{"compound": "CH2CF2 adsorbed on Ir(111)", "method": "rev-vdW-DF2", "shortest C-Ir distance (adsorbate C, surface Ir) [Å]": 2.10, "C-H bond length of the adsorbed species [Å]": 1.10, "r(C–C) within the adsorbate [Å]": 1.51, "C-F bond length of the adsorbed species [Å]": 1.38}